BaBiO2Cl (Cmcm) was studied in PET-OMat-S (machine-learned potential), where its lowest optical phonon at the zone centre (negative if imaginary) equals 67.23 cm⁻¹.
Within PBEsol, LuAu2B2C (#139) (using the LuNi2B2C cell parameters) is found to have a density of states within about 0.2 eV of the Fermi level of 0.233 states/eV per atom, a Drude plasma energy (mean over directions) of 5.819 eV, a Drude plasma energy (in the basal plane) of 5.718 eV, a Drude plasma energy (along c) of 6.017 eV, a resistivity times mean free path, ρλ (mean over directions) of 11.81 10⁻¹⁶ Ω m² and a resistivity times mean free path, ρλ (in the basal plane) of 11.78 10⁻¹⁶ Ω m².
In2AlAs3 (#119) ([110] axis strained by -3%, remaining dimensions unchanged) was studied in PBEsol (remark: without LO-TO splitting), where its top optical phonon equals 354 cm-1.
GeSiSb2Cl2 (Pmm2) (on the lattice of GeSiAs2Cl2) was studied in r²SCAN+rVV10 (remark: doubtful), where its density of states within about 0.2 eV of the Fermi level equals 0.402 states/eV per atom.
Within LAK, SnWSe5 (#107) (remark: doubtful: it includes the strain energy of another functional's geometry) is found to have an energy of formation of 0.18 eV/atom.
ordered Ga0.5Sc0.5N (#156) was studied in PET-OMAD-S (machine-learned potential), where its energy of formation equals -1.13 eV/atom.
Within r²SCAN, PtSSe (#8) (Cm-type ordering) is found to have a density of states within about 0.4 eV of the Fermi level of 0.145 states/eV per atom.
ordered Ge0.875Si0.125 (#156) was studied in r²SCAN, where its computed band gap equals 0.37 eV.
Zr3HfO8 (P4/mmm) (at 6 GPa) was studied in r²SCAN, where its volume equals 10.7 Å³/atom.
Hf2TiSe6 (#164) was studied in PBE, where its computed band gap equals 0.00 eV.
Within PBE, Rb3NaMg4F12 (#229) ((111)-plane biaxial strain: +2.25%) is found to have a lattice constant a of 8.263 Å, a density of 3.562 g/cm³, a mean distance to the nearest neighbour of 2.227 Å, a shortest distance from Na to its first shell of neighbours of 2.835 Å, a longest distance from Na to its first shell of neighbours of 2.929 Å and a strain normal to the (111) plane of -1.336 %.
MnNiP2S6 (#5) ((001)-plane biaxial strain: -3.6%) was studied in LDA, where its net moment equals 0.30 μB/atom.